Simulation summary

splitting of chemisorbed CH3N into adsorbed CH3 and a nitrogen adatom on Al-terminated RuAl(100) by rev-vdW-DF2 -> TS C···N distance (bond cleavage) 2.05 Å, rigid-slab imaginary frequency at the first-order saddle point, given as a positive number 540 cm^-1, q_Bader(ads) at the TS -1.90 e, zero-point energy correction to the forward activation energy -0.11 eV
Ru(0001) fully covered with fcc-site H, O atom (in H2O2; bonded to H and O, and to Ru of the surface) of reacted O3 (split into H2O2 (with H2 from the slab, on Ru) and O (on Ru)), adsorption density 0.99 nm⁻² by r2SCAN ΔSCF on r2SCAN+rVV10 geometries (remark: other products may be lower) -> EB(O 1s) (EF = 0, calibrated to one experimental line) 532.95 eV